DFT results

Task: estimate the PBEsol on HSE06 geometries result for V_Ga–B_Ga in wurtzite GaN (P63mc, no. 186) (charge -1, spin 1, about C1 symmetry, nucleus: Ga with 4 N at 1.92 to 1.99 Å, 3.62 Å from the atom with the most spin) (remark: the isotropic part lacks core polarization).
Answer: isotropic ⁶⁹Ga hyperfine coupling a -41.9 MHz and axial ⁶⁹Ga hyperfine coupling b (A∥ = a + 2b) 0.52 MHz

Task: estimate the r2SCAN on HSE06 geometries result for V_In–Hf_In in InGaZnO4 (P2/m, no. 10) (Ga and Zn ordered in rows, charge -1, spin 1/2, on the In site with 6 O at a mean 2.19 Å and the In site with 6 O at a mean 2.19 Å, about C1 symmetry, nucleus: Ga with 5 O at 1.87 to 2.17 Å, 4.8 Å from the atom with the most spin) (remark: the isotropic part lacks core polarization; in a test radical the isotropic part was over 25% off the all-electron value).
Answer: isotropic ⁶⁹Ga hyperfine coupling a -7.75 MHz and axial ⁶⁹Ga hyperfine coupling b (A∥ = a + 2b) 0.31 MHz

Task: estimate the HSE result for V_Ga–V_As in zinc-blende GaAs (F-43m, no. 216) (charge -1, spin 1/2, about Cs symmetry, nucleus: Ga with 3 As at 2.40 to 2.41 Å, 4.24 Å from the atom with the most spin, mean of 2 alike) (remark: this charge is never the stable one; the isotropic part lacks core polarization).
Answer: isotropic ⁶⁹Ga hyperfine coupling a 20.6 MHz and axial ⁶⁹Ga hyperfine coupling b (A∥ = a + 2b) 13.0 MHz

Q: What does PBEsol on HSE06 geometries give for O_i in monoclinic Ga2O3 (charge -1, spin 1/2, about Ci symmetry, nucleus: Ga with 6 O at 1.87 to 2.11 Å, 3.43 Å from the atom with the most spin, mean of 2 alike) (remark: this charge is never the stable one; the isotropic part lacks core polarization)?
A: The isotropic ⁶⁹Ga hyperfine coupling a is -18.8 MHz and the axial ⁶⁹Ga hyperfine coupling b (A∥ = a + 2b) is 1.15 MHz.

Task: estimate the r2SCAN on HSE06 geometries result for a vacancy of Ga in zinc-blende GaP (F-43m) (charge -2, spin 1/2, about C3v symmetry, nucleus: Ga with 4 P at 2.36 to 2.39 Å, 2.36 Å from the atom with the most spin, mean of 3 alike) (remark: the isotropic part lacks core polarization; in a test radical the isotropic part was over 25% off the all-electron value).
Answer: isotropic ⁶⁹Ga hyperfine coupling a -35.5 MHz and axial ⁶⁹Ga hyperfine coupling b (A∥ = a + 2b) 2.08 MHz